DFT results

1. amorphous Ga-Zn-O with Ga:Zn = 1:1, O vacancy holding one H (charge 0; as H on metal; the missing O was bonded to 1 Ga and 3 Zn; nearest metals Zn at 1.9 Å, Zn at 2.1 Å, Ga at 2.1 Å, Zn at 3.0 Å and Ga at 3.3 Å): LAK on r2SCAN geometries (remark: not checked against measurements; a learned potential made the glass; the structure isn't a minimum in HSE06; it may ionize in a larger cell; this form is never the stable one in HSE06) In, Ga and H hyperfine-induced ESR width (SD of the full spectrum about its centre) 8.5 mT, second-moment width √M2 of the full In, Ga and H ESR hyperfine envelope omitting the nucleus with the largest share of M2 6.2 mT, normalized participation ratio of the spin density (~160-atom cell) 0.050